Computed values

In2AlBN4 (Cm), on the lattice of Ga2AlBN4
functional: AM05
electron band mass: 0.32 m0

GeSi3 (No. 8), uniaxially strained by -1.5% along [100]
functional: DFT-LDA
electron band mass: 0.27 m0

RbCsGe2Cl6 (No. 6), uniaxially strained by -1.6% along [100]
functional: revPBE+D3(BJ)
electron band mass: 1.15 m0

Zn4S3Se (No. 6)
functional: r2SCAN meta-GGA
electron band mass: 0.19 m0

SiSSe (No. 156)
functional: DFT-LDA
electron band mass: 0.31 m0

HfMgO3 (No. 64)
functional: GGA-PBEsol
electron band mass: 0.56 m0

BiSb3Te6, isolated sheet, in-plane strain: +1.5%, biaxial
functional: PBE+D3(BJ)
electron band mass: 0.09 m0

Al2InGaN4 (No. 123), under an applied pressure of 4 GPa
functional: GLLB-SC
remark: doubtful
electron band mass: 0.30 m0